HSE06-D3(BJ)//r2SCAN+rVV10 gives the reaction La(CF3COO)* + Cl* + CF3COOH(g) → La(CF3COO)2* + HCl(g) at a top La atom (originally bonded to 8 Cl) on LaCl3(10-10) (1.96 nm² cell) (remark: not checked against measurements) a reaction energy of ligand uptake of -0.02 eV.

r2SCAN-D4/SMD//B3LYP-D4 predicts that the aqueous oxidation of the Ge-Se bond of GeH2(OH)-SeGeH3 (a cluster model of GeSe) by H2O2 (3 further explicit waters, etchant at 1 mol/L, an alternative to the lowest path found, multistep oxidation) (remark: this method missed its lab check) has a Gibbs free energy barrier at 25 °C (largest rise from the reactants or any preceding minimum) of 74.1 kJ/mol.

vdW-DF2 gives W(NtBu)2(NMe2)2 adsorbed on W(110), with half a layer of O in threefold hollows (2×1) (coverage 0.59 per nm², intact) (remark: not checked against measurements) an electronic adsorption energy ΔE_ads, exothermic negative of -1.03 eV.

r2SCAN gives an extra La atom in amorphous La2Si2O7 (charge +1, mean over cells' lowest sites) (remark: a learned potential made the glass) a QTAIM charge of La of 2.17 e and a net spin magnetization of 0.0 Bohr magnetons.

HSE06-D3(BJ)//r2SCAN+rVV10 predicts that the etch step F2(g) → F (on a further Ge) + F (on a further Si), with the surface's Si-Ge and Ge-F parted, and Ge-F formed (the first reaction of F2 near the Si-Si back bond of (*Si)SiF3; once the site has reacted with 2 F2) on Si0.5Ge0.5(100)-(2×1), with one F on each dimer atom (near the site: one Si atom starts bonded to Si at 2.34, Si at 2.36, Si at 2.38, Ge at 2.40 Å, 1.22 nm² cell) (remark: not checked against measurements; one random arrangement of the alloy) has an E_ads of the reactant prior to reaction (more negative = stronger binding) of -0.04 eV and an energy change from the separated reactants to the product of -5.74 eV.

ωB97M-V/C-PCM//B3LYP-D4 predicts that the hydrolytic ring opening of the silicon nitride model cluster SiF₂NH(SiH₂NH) at the Si–N bond of SiF₂-NH with H₃PO₄ assistance in aqueous solution (plus 3 explicit H2O, etchant conc. 1 M, proceeding associatively) (remark: this method missed its lab check) has a ΔG(INT3, adduct) vs. separated reactants at 25 °C of -38.8 kJ/mol, a Gibbs free energy of the fourth intermediate (adduct) relative to the separated reactants at 25 °C of -30.5 kJ/mol, a G_rel of the 5th intermediate (adduct, T = 25 °C, referenced to separated reactants) of -32.7 kJ/mol, a G_rel of the 5th TS (Si-O bond scission, T = 25 °C, referenced to separated reactants) of -24.0 kJ/mol, a Gibbs free energy change ΔG from the free reactants to the 6th intermediate (adduct) at 25 °C of -53.4 kJ/mol and a free energy of the sixth transition state (Si-N bond breaking) relative to the isolated reactants at 25 °C of -56.0 kJ/mol.

r2SCAN predicts that Cd on Si's site in diamond cubic Si (space group Fd-3m) (net spin 3 μB at charge +1 and 2 μB at charge 0) (remark: the spin is unsure; one charge would lose its carrier to a band) has a generalized coordinate change ΔQ, charge states +1/0 of 0.58 amu^½ Å and a peak atomic displacement for the +1/0 charge-state pair of 0.04 Å.

HSE06 + one-dimensional multiphonon theory predicts that Hᵢ–Y_Hf in monoclinic HfO₂ (space group P2₁/c) (M_tot = 1 μ_B at q = -1, M_tot = 0 μ_B at q = -2, metastable state at q = -1) (remark: one charge is never the lowest (negative U); the pair isn't bound at some charges; depends on where the coupling is taken; such values missed their lab check badly, and real capture can be far faster) has an electron capture cross-section σn at room temperature via direct multiphonon emission, defect charge q = -1 before capture of 3.5e-18 cm², an electron capture cross-section σn at 150 K via direct multiphonon emission, defect charge q = -1 before capture of 3.2e-19 cm², an electron capture cross-section σn at 450 K via direct multiphonon emission, defect charge q = -1 before capture of 1.3e-17 cm², a direct multiphonon electron capture coefficient at room temperature for the defect in charge state -1 of 3.3e-11 cm³/s and an Ea of the electron capture cross section around 300 K, defect initially in charge state -1 of 0.09 eV.

RPBE on r2SCAN+rVV10 geometries predicts that an MFM capacitor at V = 0 (film: Pca21 HfO₂ (001), both electrodes: Nb (110)) (8 cation layers thick, bcc Nb strained to match the film, single domain with abrupt interfaces, polarization relative to cubic fluorite) (remark: not checked against measurements) has an out-of-plane electric field in the film (negative when opposite to the polarization) of 2.7 MV/cm.

HSE06 predicts that P_Si–P_Si in sinoite (Si₂N₂O) (lowest formation energy configuration for each q) (remark: not checked against measurements) has a relaxation volume of the defect with charge 0 of -1.6 Å3, a slope of the defect formation energy versus biaxial strain in the (001) plane (tensile positive) for charge state 0 of -26 meV/% and a strain coefficient of the formation energy for uniaxial stress along [100], tension positive, charge state q = 0 of 50 meV/%.

r2SCAN+rVV10 predicts that the band of the rock of CH3 bonded to C (4 modes per cell) at the reacting site after the step Ru(dmbd)(CO)3 → Ru(dmbd)(CO)2* + CO* (dmbd = 2,3-dimethylbutadiene) on clean (111) surface of aluminum (1.1 nm² surface cell) (remark: not checked against measurements; the product may have lower forms) has an integrated IR absorption intensity per cell, polarised along the surface normal of 7.4 km/mol.

r2SCAN+rVV10 gives a free-standing (101) film of 6 cation layers cut from rutile (P42/mnm) GeO2 (2×1 cell, with 1 × (O replaced by 2 Cl) on each face per 46 Å² cell) (remark: not checked against measurements) an ECoN in cation layer 1 (numbered from the side with the higher vacuum level) of 4.4, an ECoN in cation layer 2 (numbered from the side with the higher vacuum level) of 6.0, an ECoN in cation layer 3 (numbered from the side with the higher vacuum level) of 6.0, an ECoN in cation layer 4 (numbered from the side with the higher vacuum level) of 6.0, an ECoN in cation layer 5 (numbered from the side with the higher vacuum level) of 6.0 and an ECoN in cation layer 6 (numbered from the side with the higher vacuum level) of 4.6.